Hf0.5Zr0.5O2:(La,H) in the polar Pca2₁ phase, 6.25% cation-site La and 3.12% anion-site H (at zero stress, one Hf15Zr15La2O62H2 SQS realization, spatially uniform switching, roles of polar and spacer layers exchanged) was studied in r2SCAN+rVV10 (remark: not checked against measurements; the band's highest image may be no saddle; another path to the same state is lower), where its switching barrier equals 93.7 meV per formula unit.
Within r2SCAN+rVV10, Sr-Hf co-doped wurtzite AlN with 4.17% Sr and 4.17% Hf on the cation sites (zero external stress, single Al44Sr2Hf2N48 SQS cell, lowest-lying free (unconstrained) switching path found, 48-f.u. cell) (remark: not checked against measurements) is found to have a switching barrier of 77.6 meV per formula unit.
Within DFT (PBEsol), polar o-HfO2 with 6.25% of the cations replaced by Ti ((001) thin film, in-plane biaxial strain 0%, one Hf30Ti2O64 quasirandom supercell, homogeneous ferroelectric switching along the Pbcm path in which O²⁻ penetrates the cation planes) (remark: not checked against measurements) is found to have a switching barrier of 156.3 meV per formula unit, an energy of the reversed state relative to the start, with the dopants left in place of 0.1 meV per formula unit and a spontaneous polarization (half the charge switched along c) of 68.4 μC/cm².
polar orthorhombic (Pca21) HfO2 with Sc on 12.5% of the cation sites and compensating vacancies on 3.12% of the O sites ((111) film at -2% biaxial strain, one quasi-random Hf28Sc4O62 cell, lowest unconstrained path found for polarization reversal in 32 formula units) was studied in HSE06 on r2SCAN+rVV10 geometries (remark: not checked against measurements), where its switching barrier equals 31.9 meV per formula unit.
Within r2SCAN+rVV10, vacancy-compensated Er-doped Pca2₁ Hf0.5Zr0.5O2, Er on 6.25% of cation sites and vacancies on 1.56% of O sites (film orientation (111), biaxial strain -2%, one Hf15Zr15Er2O63 SQS, switching path: uniform, polar ↔ spacer layer swap) (remark: not checked against measurements) is found to have a switching barrier of 44.7 meV per formula unit, an energy of the reversed state relative to the start, with the dopants left in place of 18.0 meV per formula unit, a spontaneous polarization (half the charge switched along c) of 52.9 μC/cm² and a spontaneous polarization (normal to the film) of 31.5 μC/cm².
Within r2SCAN meta-GGA, wurtzite Al0.75Sc0.25N with compensating vacancies on 2.08% of the cation sites and compensating vacancies on 2.08% of the N sites (stress-free, one quasi-random Al35Sc12N47 cell, uniform polarization reversal through the layered hexagonal structure) (remark: not checked against measurements) is found to have a switching barrier of 100.6 meV per formula unit and an energy of the reversed state relative to the start, with the dopants left in place of 2.0 meV per formula unit.
Mg-Hf co-doped wurtzite GaN with 8.33% Mg and 8.33% Hf on the cation sites ((0001) film, +2% biaxial strain, one Ga40Mg4Hf4N48 SQS, lowest-barrier unconstrained switching path found, 48 f.u.) was studied in r2SCAN meta-GGA (remark: not checked against measurements), where its switching barrier equals 89.0 meV per formula unit.
Al- and Nb-codoped o-HfO2 (Pca2₁), Al at 6.25% and Nb at 6.25% of the cation sublattice ((001) film, -2% biaxial strain, one Hf28Al2Nb2O64 SQS, lowest-barrier unconstrained switching path found, 32 f.u.) was studied in HSE06 on r2SCAN+rVV10 geometries (remark: not checked against measurements; the path passes a structure below both polar states), where its switching barrier equals 34.3 meV per formula unit.
polar orthorhombic (Pca21) Hf0.5Zr0.5O2 with N on 3.12% of the anion sites and F on 3.12% of the anion sites (zero stress, single Hf16Zr16O60N2F2 SQS, homogeneous polarization switching via Pbcm, O ions crossing the cation planes) was studied in HSE06 on r2SCAN+rVV10 geometries (remark: not checked against measurements), where its switching barrier equals 177.9 meV per formula unit.
vacancy-compensated Lu-doped Pca2₁ Hf0.5Zr0.5O2, Lu on 6.25% of cation sites and vacancies on 1.56% of O sites (film orientation (001), biaxial strain +2%, one Hf15Zr15Lu2O63 SQS, switching path: uniform, polar ↔ spacer layer swap) was studied in r2SCAN meta-GGA (remark: not checked against measurements), where its switching barrier equals 10.6 meV per formula unit, its energy of the reversed state relative to the start, with the dopants left in place equals 5.5 meV per formula unit and its spontaneous polarization (half the charge switched along c) equals 39.3 μC/cm².
Sr-Zr co-doped wurtzite AlN with 4.17% Sr and 4.17% Zr on the cation sites (zero external stress, single Al44Sr2Zr2N48 SQS cell, lowest-lying free (unconstrained) switching path found, 48-f.u. cell) was studied in DFT-LDA (remark: not checked against measurements), where its switching barrier equals 78.4 meV per formula unit.
Within r2SCAN meta-GGA, La- and P-codoped o-Hf0.5Zr0.5O2 (Pca2₁), La at 3.12% and P at 3.12% of the cation sublattice (at zero stress, one Hf15Zr15LaPO64 SQS realization, spatially uniform switching, roles of polar and spacer layers exchanged) (remark: not checked against measurements) is found to have a switching barrier of 56.0 meV per formula unit, an energy of the reversed state relative to the start, with the dopants left in place of 26.6 meV per formula unit and a spontaneous polarization (half the charge switched along c) of 45.5 μC/cm².